1. melt-quenched amorphous Al$_{25}$Hf$_{12.5}$O$_{62.5}$, F interstitial defect (F$_\text{i}$): HSE06 hybrid DFT (remark: this method missed its lab check; a learned potential made the glass) standard deviation over sites of the vertical level above valence band (charge 0 to -1) 0.35 eV